With optB88-vdW, we obtain for trigonal Zr3S4Te2 [P3m1, #156] an electronic density of states near the Fermi level (within about 0.2 eV) of 0.256 states/eV per atom. With HSE06+D3(BJ), we obtain for Hf2ZrTiS4Se4 [C2/m] an E_f of -1.62 eV/atom.